Q: What does harmonic transition-state theory on RPBE//rev-vdW-DF2 give for the reaction Ru(Me-amd)2(CO)2* → Ru(Me-amd)(CO)2* + Me-amd* on Ru(10-15) (Me-amd: N,N'-dimethylacetamidinate)?
A: The log10(k1/s⁻¹), forward step, T = 200 °C is 12.5, the log10(k1/s⁻¹), forward step, T = 300 °C is 12.7, the log10(k1/s⁻¹), forward step, T = 400 °C is 12.7, the log10 of the reverse reaction rate per site in s⁻¹ at unit coverages and 300 °C is -8.7 and the log₁₀ of the surface reaction probability per collision from the gas phase at 300 °C is 0.0.

Task: estimate the harmonic transition-state theory on r2SCAN+rVV10//rev-vdW-DF2 result for the reaction cyclo[CCCHCHCH]* → CCHCHCHC* on Mo(110) precovered with 10.7 O per nm² (slab area 1.12 × 10⁻¹⁴ cm² per cell) (remark: the same calculation in rev-vdW-DF2 missed its lab check on clean surfaces' barriers; the layer has a lower arrangement that the search missed; the barrier may be far too high, as the path may not begin at the reactant's lowest pose; the layer rearranges into a higher form than its reference, and a lower one may exist).
Answer: log10(k1/s⁻¹), forward step, T = 200 °C 2.0, log10(k1/s⁻¹), forward step, T = 300 °C 4.0 and log10(k1/s⁻¹), forward step, T = 400 °C 5.3